{"formula": "AuKTe", "sg": "Pmma, orthorhombic", "xc": "BEEF-vdW", "formation energy [eV per atom]": -0.72}
{"formula": "Ag5CaP", "sg": "P4/nmm, tetragonal", "xc": "DFT (r2SCAN)", "formation energy [eV per atom]": -0.33}
{"formula": "MnPaB2", "sg": "Pnma, orthorhombic", "xc": "DFT (r2SCAN)", "formation energy [eV per atom]": -0.43}
{"formula": "Ag3LiO2", "sg": "Ibam, orthorhombic", "xc": "DFT (r2SCAN)", "formation energy [eV per atom]": -0.67}